orthorhombic molybdenum vanadium rhenium sulfide Mo2VReS8 [Imm2] ((010) in-plane biaxial strain of +1.2%) was studied in r2SCAN+D3(BJ), where its a equals 3.178 Å, its b-axis length equals 24.45 Å, its length of lattice vector c equals 5.515 Å, its mass density equals 5.312 g cm⁻³, its mean NN distance equals 2.380 Å and its shortest Re–neighbor distance in the first coordination shell equals 2.378 Å.

Within mBEEF, monoclinic Ag2BaGeS3Se [P2_1] ((100) in-plane biaxial strain of -2%) is found to have a calculated energy gap of 1.12 eV.

Within r2SCAN, monoclinic Fe-Pt-Ni compound Fe3PtNi4 [C2/m] ((010) in-plane biaxial strain of -1.5%) is found to have a DOS within ~0.2 eV of E_F of 0.506 states/eV per atom, a spin polarisation of the electronic states near the Fermi level of -45.40 % and a largest on-site spin moment of 3.030 μB.

palmierite-type Nb2Ba3O8 [R-3m] ((0001) in-plane biaxial strain of +1%) was studied in r2SCAN, where its average electron effective mass equals 0.45 m₀.

Within B3PW91, Na2InBiI6 [R3] (+1% biaxial strain in the (0001) plane, other dimensions held) is found to have a calculated energy gap of 2.72 eV.

Within HSE06+D3, C30H12O4 [P-1] (at 4 GPa) (remark: doubtful) is found to have an average electron effective mass of 2.16 m₀.

Within r2SCAN, trigonal manganese bismuth oxide MnBi2O6 [P-31m] (remark: not the ground state) is found to have a formation enthalpy of -1.14 eV per atom.

orthorhombic hafnium titanium carbide HfTi3C4 [Pmmm] was studied in PBEsol, where its calculated energy gap equals 0.00 eV.

monoclinic Mo-Au compound MoAu4 [C2/m] ((010) in-plane biaxial strain of +1%) was studied in PBEsol+DMFT, where its largest persistent d-electron local moment in the paramagnet equals 1.604 μB and its largest instantaneous d-shell magnetic moment equals 2.402 μB.

Ag2InSbSe4 [I-4m2] (+0.5% biaxial strain in the (001) plane) was studied in PBEsol, where its DOS within ~0.2 eV of E_F equals 0.272 states/eV per atom, its strain energy equals 0.490 meV/atom and its average in-plane normal stress (+ tensile, − compressive) equals 0.749 GPa.

orthorhombic yttrium scandium indium nitride YScInN3 [Imm2] was studied in AM05, where its calculated energy gap equals 1.08 eV.

Within TPSS, cubic Hf-Pt compound Hf3Pt [Pm-3n] is found to have a DOS within ~0.2 eV of E_F of 1.109 states/eV per atom.

langasite-type Ca3Al3Si2NbO14 was studied in TASK, where its calculated E_g (direct) equals 5.116 eV.

Hf2OCl5 [I4/mmm] was studied in SevenNet-l3i5 (machine-learned potential), where its formation enthalpy equals -1.99 eV per atom.

hexagonal cesium lanthanum telluride CsLaTe2 [P6_3/mmc] was studied in r2SCAN, where its elastic stiffness c13 equals 16.76 GPa, its elastic stiffness c33 equals 44.27 GPa, its elastic stiffness c44 equals 15.90 GPa, its Poisson's ratio from the Hill-averaged bulk and shear moduli equals 0.267, its isotropic aggregate V_P equals 3.002 km s⁻¹ and its S-wave velocity of the polycrystalline material equals 1.694 km s⁻¹.

triclinic hafnium platinum selenide HfPtSe4 [P1] (ordered, space group Cm, 67% unlike pairs) was studied in r2SCAN+D3(BJ), where its volume per atom equals 23.3 Å³/atom.